{"formula": "NH2/NH-terminated amorphous Si3N4 (4.3 NH2/nm², 4.3 NH/nm²)", "case": "reaction [C2H3O2]* + MoOF4 → F* + [C2H3O2]MoOF3 at a full inhibitor layer of acetic acid (bound by AcOH + NH2* → C2H3O2* + NH3; 4.3 per nm²), less one molecule per cell,, 1.16 nm² cell, gas at 10 Pa", "xc": "transition-state theory on optB88-vdW//r²SCAN+rVV10", "remark": "not checked against measurements; from a constrained structure, not a true saddle; its edge-sharing tetrahedra may be unusually reactive; one patch of a glass that a learned potential made; the slab has a lower form; with estimated vibrations", "log10 of the forward rate constant from the adsorbed state (s⁻¹) at 400 °C": -0.3}